C₈H₂₂Al₂F₂N₂O₈P₂ (space group P-1) was studied in r²SCAN+rVV10, where its B/G ratio equals 2.26, its longitudinal sound velocity equals 4.34 km/s, its shear wave velocity equals 2.29 km/s, its average elastic wave velocity vm equals 2.56 km/s, its TD equals 365 K and its minimum lattice thermal conductivity κ_min equals 1.1 W/mK.
Within r²SCAN+U, FeGa₂(PO₄)₃ (space group C2) is found to have a B/G ratio of 1.44, a longitudinal sound velocity of 4.52 km/s, a shear wave velocity of 2.71 km/s, an average elastic wave velocity vm of 3.00 km/s, a TD of 378 K and a minimum lattice thermal conductivity κ_min of 0.99 W/mK.
Within r2SCAN, Ba2YScO5 (space group Cmc21) is found to have a B/G ratio of 1.88, a longitudinal sound velocity of 4.79 km/s, a shear wave velocity of 2.67 km/s, an average elastic wave velocity vm of 2.97 km/s, a TD of 347 K and a minimum lattice thermal conductivity κ_min of 0.87 W/mK.
Within r2SCAN, GaTiTaO₆ (space group P4₂nm) is found to have a B/G ratio of 2.04, a longitudinal sound velocity of 7.57 km/s, a shear wave velocity of 4.12 km/s, an average elastic wave velocity vm of 4.59 km/s, a TD of 621 K and a minimum lattice thermal conductivity κ_min of 1.8 W/mK.
Within r2SCAN, VMn₆Al₅ (space group Immm) (remark: metallic, and in good metals electrons carry most of the heat) is found to have a B/G ratio of 1.65, a longitudinal sound velocity of 5.69 km/s, a shear wave velocity of 3.29 km/s, an average elastic wave velocity vm of 3.65 km/s, a TD of 452 K and a minimum lattice thermal conductivity κ_min of 1.2 W/mK.
Within r2SCAN, V5WCr4 (space group P4/mmm) (remark: metallic, and in good metals electrons carry most of the heat) is found to have a B/G ratio of 2.29, a longitudinal sound velocity of 5.36 km/s, a shear wave velocity of 2.82 km/s, an average elastic wave velocity vm of 3.15 km/s, a TD of 398 K and a minimum lattice thermal conductivity κ_min of 1.1 W/mK.
Ca3Ni3Cu (space group Cmcm) was studied in r2SCAN (remark: metallic, and in good metals electrons carry most of the heat), where its B/G ratio equals 2.17, its longitudinal sound velocity equals 4.79 km/s, its shear wave velocity equals 2.56 km/s, its average elastic wave velocity vm equals 2.86 km/s, its TD equals 318 K and its minimum lattice thermal conductivity κ_min equals 0.77 W/mK.
Within r2SCAN, CaSn(SO₄)₂ (space group P-3m1) is found to have a B/G ratio of 3.70, a longitudinal sound velocity of 5.20 km/s, a shear wave velocity of 2.32 km/s, an average elastic wave velocity vm of 2.62 km/s, a TD of 317 K and a minimum lattice thermal conductivity κ_min of 0.91 W/mK.